| Compound | Space group | Case | Functional | Result |
|---|---|---|---|---|
| ordered Ta0.25Nb0.75N | #187 | - | MACE-MPA-0 (machine-learned potential) | K_0 347 GPa |
| In2GeSiO7 | C2/m | C2/m order with 100% unlike pairs | MACE-MPA-0 (machine-learned potential) | G_VRH 50.65 GPa; Young's modulus (Voigt–Reuss–Hill average) 134.2 GPa; Γ-point frequency of the computational cell's topmost phonon branch 1005 cm^-1; total energy with respect to the Cm-ordered phase -0.038 meV per atom; Voigt-Reuss-Hill Poisson ratio ν_VRH 0.325; polycrystalline P-wave velocity 6.148 km/s |